| compound | theory | result |
|---|---|---|
| monolayer MoTeS stacked on monolayer MoxW1−xS2 (x = 0.75) | HSE06 with r2SCAN's spin-orbit shift | calculated energy gap of Mo0.75W0.25S2 2.06 eV; calculated energy gap of MoTeS 1.49 eV |
| delafossite PtCoO2(01-12)/wurtzite-stannite Cu2MgSiS4(110) interface | r2SCAN+rVV10 | shortest interatomic distance across the interface 1.99 Å; interface dipole barrier 0.601 eV |